{"formula": "Hf4BN3", "sg": "Pm-3m", "case": "(100) surface", "xc": "r²SCAN", "non-dissociative N2 adsorption energy with the r2SCAN functional [eV]": -0.38}
{"formula": "Sn2Zr", "sg": "No. 70", "case": "(131) slab", "xc": "r²SCAN", "non-dissociative N2 adsorption energy with the r2SCAN functional [eV]": -1.02}
{"formula": "FeMnB3", "sg": "No. 63", "case": "(010) slab", "xc": "r²SCAN", "non-dissociative N2 adsorption energy with the r2SCAN functional [eV]": -0.39}
{"formula": "CoGeAs", "sg": "No. 14", "case": "(100) slab", "xc": "r²SCAN", "non-dissociative N2 adsorption energy with the r2SCAN functional [eV]": -0.65}
{"formula": "GaSc3C", "sg": "No. 221", "case": "(100) slab", "xc": "r²SCAN", "non-dissociative N2 adsorption energy with the r2SCAN functional [eV]": -2.18}
{"formula": "Au3Rb2", "sg": "No. 71", "case": "(001) slab", "xc": "r²SCAN", "non-dissociative N2 adsorption energy with the r2SCAN functional [eV]": -0.09}
{"formula": "Ga2Y4N", "sg": "No. 139", "case": "(001) slab", "xc": "r²SCAN", "non-dissociative N2 adsorption energy with the r2SCAN functional [eV]": -1.00}
{"formula": "Ru5ZnSn4", "sg": "P4/mmm", "case": "(110) surface", "xc": "r²SCAN", "non-dissociative N2 adsorption energy with the r2SCAN functional [eV]": -0.95}
{"formula": "Al2Re", "sg": "No. 70", "case": "(001) slab", "xc": "r²SCAN", "non-dissociative N2 adsorption energy with the r2SCAN functional [eV]": -0.84}
{"formula": "Hf4N3", "sg": "No. 160", "case": "(10-11) slab", "xc": "r²SCAN", "non-dissociative N2 adsorption energy with the r2SCAN functional [eV]": -4.03}
{"formula": "Ta3B2", "sg": "No. 127", "case": "(201) slab", "xc": "r²SCAN", "non-dissociative N2 adsorption energy with the r2SCAN functional [eV]": -1.53}
{"formula": "CeIrZn2", "sg": "Cmcm", "case": "(010) surface", "xc": "r²SCAN", "non-dissociative N2 adsorption energy with the r2SCAN functional [eV]": -0.89}
{"formula": "CrB4", "sg": "Pnnm", "case": "(101) surface", "xc": "r²SCAN", "non-dissociative N2 adsorption energy with the r2SCAN functional [eV]": -0.47}
{"formula": "AlFe2Sm", "sg": "No. 51", "case": "(001) slab", "xc": "r²SCAN", "non-dissociative N2 adsorption energy with the r2SCAN functional [eV]": -1.25}
{"formula": "Al4Fe9La6As", "sg": "No. 140", "case": "(001) slab", "xc": "r²SCAN", "non-dissociative N2 adsorption energy with the r2SCAN functional [eV]": -3.91}
{"formula": "Y3Ge7", "sg": "No. 65", "case": "(010) slab", "xc": "r²SCAN", "non-dissociative N2 adsorption energy with the r2SCAN functional [eV]": -0.65}
{"formula": "Y5Ge4", "sg": "No. 64", "case": "(001) slab", "xc": "r²SCAN", "non-dissociative N2 adsorption energy with the r2SCAN functional [eV]": -2.01}
{"formula": "Ni4Nb5P4", "sg": "No. 87", "case": "(231) slab", "xc": "r²SCAN", "non-dissociative N2 adsorption energy with the r2SCAN functional [eV]": -1.28}
{"formula": "Ru5ZnSi4", "sg": "P4/mmm", "case": "(001) surface", "xc": "r²SCAN", "non-dissociative N2 adsorption energy with the r2SCAN functional [eV]": -1.18}
{"formula": "Al3Zr2C4", "sg": "No. 194", "case": "(0001) slab", "xc": "r²SCAN", "non-dissociative N2 adsorption energy with the r2SCAN functional [eV]": -0.09}
{"formula": "Ir2BaSi2", "sg": "No. 14", "case": "(110) slab", "xc": "r²SCAN", "non-dissociative N2 adsorption energy with the r2SCAN functional [eV]": -0.73}
{"formula": "Ga2Ta3", "sg": "No. 127", "case": "(211) slab", "xc": "r²SCAN", "non-dissociative N2 adsorption energy with the r2SCAN functional [eV]": -2.22}
{"formula": "Th4GeAs3", "sg": "No. 221", "case": "(100) slab", "xc": "r²SCAN", "non-dissociative N2 adsorption energy with the r2SCAN functional [eV]": -0.34}
{"formula": "InSc3O", "sg": "No. 221", "case": "(100) slab", "xc": "r²SCAN", "non-dissociative N2 adsorption energy with the r2SCAN functional [eV]": -4.56}
{"formula": "Tm3InN", "sg": "Pm-3m", "case": "(100) surface", "xc": "r²SCAN", "non-dissociative N2 adsorption energy with the r2SCAN functional [eV]": -4.30}
{"formula": "Hf5O2N5", "sg": "No. 12", "case": "(101) slab", "xc": "r²SCAN", "non-dissociative N2 adsorption energy with the r2SCAN functional [eV]": -0.39}
{"formula": "Ni3InN", "sg": "Pm-3m", "case": "(100) surface", "xc": "r²SCAN", "non-dissociative N2 adsorption energy with the r2SCAN functional [eV]": -0.52}
{"formula": "bcc elemental iron", "sg": "No. 229", "case": "(100) slab", "xc": "r²SCAN", "non-dissociative N2 adsorption energy with the r2SCAN functional [eV]": -0.67}
{"formula": "ZnPtBa2", "sg": "No. 194", "case": "(0001) slab", "xc": "r²SCAN", "non-dissociative N2 adsorption energy with the r2SCAN functional [eV]": -0.45}
{"formula": "Ba4Ge2O", "sg": "P21/m", "case": "(010) surface", "xc": "r²SCAN", "non-dissociative N2 adsorption energy with the r2SCAN functional [eV]": -0.94}
{"formula": "Ruddlesden-Popper Mo2Sr3O7", "sg": "No. 139", "case": "(001) slab", "xc": "r²SCAN", "non-dissociative N2 adsorption energy with the r2SCAN functional [eV]": -0.21}
{"formula": "Ru3Os2ZnSi4", "sg": "P4/mmm", "case": "(001) surface", "xc": "r²SCAN", "non-dissociative N2 adsorption energy with the r2SCAN functional [eV]": -1.24}